DD-PBE0 on HSE06 geometries gives a pair made of F substituting for O and Nb substituting for Zr (FO–NbZr) in monoclinic zirconium(IV) oxide [P2₁/c, no. 14] (charge 0, spin 1, on the O site with 3 Zr at a mean 2.09 Å, about C1 symmetry, nucleus: Nb with 6 O at 2.09 to 2.28 Å and 1 F at 2.22 Å, part of the defect and with the most spin) (remark: not checked against measurements) an eQV_zz/h of the ⁹³Nb nucleus of -46.7 MHz.